Simulation summary

## GeBiSbTe4 (No. 160), freestanding sheet, layer count 1
rVV10 results
remark: doubtful
VBM depth below vacuum: 5.27 eV

## Cd3SeTe2(11-20) surface (No. 156), film 4.5 angstroms in thickness
PW91 results
VBM depth below vacuum: 5.41 eV

## ordered CdSe0.25Te0.75(010) surface (No. 8), film 6.9 angstroms in thickness
r²SCAN+D3(BJ) results
VBM depth below vacuum: 5.79 eV

## AgBiO2 (Pmc21), (110) surface, 10.6 Å film
PBE results
VBM depth below vacuum: 4.31 eV

## β-hafnium nitride iodide, freestanding sheet, layer count 1
PBE results
VBM depth below vacuum: 5.02 eV

## Pb6S3SeTe2(100) surface (No. 12), film 6.6 angstroms in thickness
HSE06 results
remark: doubtful: the step to a band edge, which was taken from another method's bands, may not hold here
VBM depth below vacuum: 4.71 eV

## beta-gallium oxide(100) surface, film 18.2 angstroms in thickness
LDA results
VBM depth below vacuum: 7.39 eV

## Sb2SeS2, freestanding sheet
PBE+D3 results
VBM depth below vacuum: 5.79 eV

## wurtzite aluminum antimonide(10-10) surface, film 3.8 angstroms in thickness
PBE0@PBE results
VBM depth below vacuum: 5.95 eV
experiment: AlSb (phase not stated): ionisation energy = 5.22 eV (photothreshold)

## ordered Ge0.75Si0.25(10-11) surface (No. 166), H-capped slab of thickness 3.4 Å
LDA results
VBM depth below vacuum: 5.27 eV

## TiSiC2(11-20) surface (No. 156), film 6.5 angstroms in thickness
HSE06 results
VBM depth below vacuum: 4.66 eV

## antifluorite magnesium silicide(110) surface, film 11.2 angstroms in thickness
WC results
VBM depth below vacuum: 3.93 eV

## GeSSe (No. 156), freestanding sheet, layer count 2
LAK results
VBM depth below vacuum: 6.15 eV

## As2S3 (P-1), sheet, 1 layer
LDA results
VBM depth below vacuum: 5.80 eV

## WSeTe, sheet
PBEsol results
remark: doubtful
VBM depth below vacuum: 5.34 eV

## YSc2AlN4(010) surface (No. 8), film 4.7 angstroms in thickness
HSE06 results
remark: doubtful: the step to a band edge, which was taken from another method's bands, may not hold here
VBM depth below vacuum: 3.74 eV